1. Ba2Sr(O2)3 (space group Immm): r2SCAN+rVV10 hole self-trapping energy 0.92 eV, depth of the self-trapped hole's level 2.20 eV
2. AlSb grown in a hydrogen ambient (10^−1 bar, 400 °C, anion share 0.27) with Zn at a doping level of 10^17.6 cm⁻³ and given a post-growth anneal at 400 °C: HSE (33% exact exchange) defect energies in mass action log10 of the holes per cm³ 17.52, supersaturation -0.233 eV
3. SrTh4N5 (001) (space group #129): r2SCAN+rVV10 surface energy 0.6 J/m2
4. ErThAl4 (space group #191): r2SCAN volume 22 Å³/atom
5. CsLu2In3 (space group #139), NM calculation: PBE density 6.04 g/cm³, cohesive energy 2.87 eV/atom, states at Fermi level 1.00 per eV per atom
6. SnSe co-doped with 10^18.5 cm⁻³ K and 10^19.4 cm⁻³ Pb and grown at 300 °C with an anion share of 1: VASP (PBEsol with hybrid band edges) log10 of the holes per cm³ 18.51, acceptor level 0.00335 eV, supersaturation 0.0209 eV
7. YNiIr2B2 (space group Cmmm): r2SCAN volume 13 Å³/atom
8. GaAs–50% GaSb solid solution with 10^19.65 cm⁻³ Be doping, grown at 700 °C (anion share 0.5): our DFT code (r2SCAN) (remark: in holes, at the solubility limit) log10 of the doping limit per cm³ 20.46
9. PbSi2O5 (010) (space group #31): r2SCAN+rVV10 ionization potential 6.3 eV
10. ThZrO2Se2 (space group #99): optB86b-vdW volume 17 Å³/atom
11. GeO2, doped with 10^19.8 cm⁻³ Al, grown at 950 °C with anion share 1: our DFT code (r2SCAN) Fermi level at 300 K 0.0182 eV, log10 of the compensating charge per cm³ 13.1, log10 of the solubility per cm³ 20.38, supersaturation -0.357 eV
12. Co4Zn3Ge3 (space group #21): r2SCAN formation energy 0.1 eV/atom
13. InP (dopant: C, doping level: 1.5×10¹⁴/cm³, strain: +0.6%): effective-mass theory with HSE06 parameters and dopant level, in ionisation statistics freeze-out temperature 55.4 K
14. scandium orthoaluminate (space group #148): r2SCAN+rVV10 computed band gap 5.0 eV
15. WS2 grown at 800 °C (anion share 1) with Nb at a doping level of 10^20.6 cm⁻³: VASP (PBEsol with hybrid band edges) log10 of the holes per cm³ 20.60, supersaturation 0.282 eV
16. AgBiCl6 (space group #5): vdW-DF3-opt2 computed least direct gap 0.26 eV